DFT results

ZrInB in P-3m1, #164 was studied in r²SCAN, where its formation energy from the elements equals -0.6 eV atom⁻¹. HgZn2Se3 in Cc, #9 was studied in r2SCAN+rVV10, where its formation energy from the elements equals -0.6 eV atom⁻¹. Within r2SCAN+rVV10, LiAuIn2 in Fm-3m, #225 is found to have a formation energy from the elements of -0.3 eV atom⁻¹. HfNiPd in P4/nmm, #129 was studied in r²SCAN, where its formation energy from the elements equals -0.6 eV atom⁻¹. Pb2CdS3 in P-3m1 was studied in r2SCAN+rVV10, where its formation energy from the elements equals -0.7 eV atom⁻¹. Hf6C2N5 in R-3m (no spin) was studied in r²SCAN, where its formation energy from the elements equals -1.6 eV atom⁻¹. Within r²SCAN, SmZnAsO in P4/nmm, #129 is found to have a formation energy from the elements of -2.0 eV atom⁻¹. Ni7Al2O10 in Pmma, #51 was studied in r2SCAN+U, where its formation energy from the elements equals -1.8 eV atom⁻¹. Rb4AsCl3 in P21 was studied in r2SCAN+rVV10, where its formation energy from the elements equals -1.8 eV atom⁻¹. CoNiGeAs in Pmn2_1, #31 was studied in r2SCAN+rVV10, where its formation energy from the elements equals -0.2 eV atom⁻¹. CaSc2O3F in Cmcm, #63 was studied in GGA-PBEsol, where its formation energy from the elements equals -3.4 eV atom⁻¹. InSnTe2 in R-3m was studied in r²SCAN, where its formation energy from the elements equals -0.3 eV atom⁻¹. LiUN2 in I4_1/amd, #141 was studied in r²SCAN, where its formation energy from the elements equals -1.4 eV atom⁻¹. Within r2SCAN+rVV10, AlV2Se4 in P-1, #2 is found to have a formation energy from the elements of -1.0 eV atom⁻¹. Within r²SCAN, ZrCoZn2 in I4/mmm, #139 is found to have a formation energy from the elements of -0.1 eV atom⁻¹. Within r²SCAN, Hf2TiC2 in C2/m is found to have a formation energy from the elements of -0.9 eV atom⁻¹. Within r²SCAN, Mn3Fe2Si3 in P6_3/mcm, #193 is found to have a formation energy from the elements of -0.4 eV atom⁻¹. Within r2SCAN+rVV10, Cs3Sc6S10 in Pm, #6 is found to have a formation energy from the elements of -2.1 eV atom⁻¹. Within r²SCAN, Ni6ZnGa3 in P2_1/m, #11 is found to have a formation energy from the elements of -0.3 eV atom⁻¹. Nb5Ge4 in P6_3/mcm, #193 was studied in r²SCAN, where its formation energy from the elements equals -0.5 eV atom⁻¹. Within HSE, SrCeGd11Cu3O24 in P1, #1 is found to have a formation energy from the elements of -2.9 eV atom⁻¹. Within r²SCAN, Al16GeAs15 in I-43m, #217 is found to have a formation energy from the elements of -0.6 eV atom⁻¹. Within r²SCAN, TiV2Tc2 in I4/mmm is found to have a formation energy from the elements of -0.5 eV atom⁻¹. ZnGaSbTe in Pmm2 (no spin) was studied in r2SCAN+rVV10, where its formation energy from the elements equals -0.4 eV atom⁻¹.